Computed values

[r2SCAN+rVV10] monoclinic LaAcCuSe4 in #11: magnitude of the Cu quadrupole coupling constant = 20.6 MHz, Cu NQR frequency ν_NQR (highest line) = 11.3 MHz, electric field gradient (EFG) Vzz at actinium nuclei = 7.64 ×10²¹ V/m², EFG asymmetry (Ac) = 0.42
[DFT (r2SCAN)] orthorhombic Ti3Mo3B4 in #38: ρλ product along the least favorable axis = 23.3 ×10⁻¹⁶ Ω m²
[r2SCAN+rVV10] orthorhombic Rb4OTe in #63: number of 4p electrons per rubidium atom in filled states = 6.0, rubidium 4p band centre (filled states only, valence band top at zero) = -11.42 eV, number of 2p electrons per oxygen atom in filled states = 5.4, oxygen 2p band centre (filled states only, valence band top at zero) = -0.34 eV, number of 5s electrons per tellurium atom in filled states = 1.8, tellurium 5s band centre (filled states only, valence band top at zero) = -9.61 eV
[r2SCAN+rVV10] monoclinic Rb3Ho2TmTe6 in #12: electron effective mass mn* (density of states) = 1.3 m_e, conduction-band effective DOS at 300 K = 3.8e+19 cm⁻³, ΔE to next CB = 0.24 eV, effective mass (holes) = 0.52 m_e, hole DOS mass mdh = 1.1 m_e, NV (300 K) = 2.7e+19 cm⁻³